Calculated properties

Formula, Symmetry, System, Functional, Result
ZrCl4, "C2/m, #12", -, r2SCAN+rVV10, calculated bandgap energy 3.59 eV
NaBa, "Pm-3m, #221", -, DFT (PBE), ρ_calc 2.58 g/cm³; energy relative to competing phases 32 meV/atom; cohesion energy 1.47 eV atom⁻¹; DOS at the Fermi level 1.40 per eV per atom
Na3Pt4B2, Amm2, "wavelength: 633, thickness: 10", "PBEsol, for the best-conducting or the mean polarisation", lowest plasmon energy (best-conducting or mean polarization) 0.79 eV
TbH2, "Fm-3m, #225", -, "PBEsol, quasi-harmonic to first order", PBEsol mean coefficient of linear thermal expansion (CLTE) between 300 and 1000 K 11.7 10⁻⁶/K; direction-averaged linear CTE at 300 K from PBEsol 6.7 10⁻⁶/K; GGA-PBEsol mean Grüneisen coefficient at 300 K 1.02
Ga5Cr3O12, "I2_13, #199", -, r2SCAN+U, smallest energy separation to the next band among states near the valence band maximum 0.00 eV; lowest hole effective mass in any crystal direction 15.62 m₀; m_h* along the heaviest direction 15.62 m₀; energy separation to the next band at the valence band maximum 0.09 eV; energy separation between the CBM and the opposite-spin conduction band edge 0.20 eV; absolute VBM offset between spin channels 1.45 eV
PtTl2, "Fm-3m, #225", -, DFT (r2SCAN), E_f -0.12 eV atom⁻¹
Rb2PtS2, "Immm, #71", "temperature: 300, bands: hse06, carriers: holes, doping: 19", perturbation theory (r2SCAN), high-frequency dielectric constant used as input to AMSET 4.9
Cs2CdP2O7, "Pnma, #62", -, DFT (r2SCAN), calculated Kane energy parameter of the lowest vertical band-to-band transition 0.00 eV
Li3Br3(ClO2)2, P2, -, r2SCAN+rVV10, calculated bandgap energy 1.63 eV
LiAgI2, I-42d, -, DFT (r2SCAN), r2SCAN electronic dielectric constant 3.80
TaNb3B4O16, P-4m2, "temperature: 300, grain: 20", DFT (r2SCAN), "max. principal κ_L (300 K, BTE, r2SCAN) 41.74 W m⁻¹ K⁻¹; directionally averaged lattice thermal conductivity κ_l at 300 K for a monoisotopic composition (Peierls–Boltzmann equation, r2SCAN) 34.87 W m⁻¹ K⁻¹; relative weight of four-phonon processes in the scattering of heat-conducting phonons at 300 K (r2SCAN Boltzmann transport) 3 %; phonon mean-free-path at a normalised accumulated thermal conductivity of 0.5 at 300 K (Peierls–Boltzmann equation, r²SCAN) 157.1 nm"
V3Fe3H, "P4/mmm, #123", -, "r2SCAN, from the Fermi surface", average plasma frequency 3.64 eV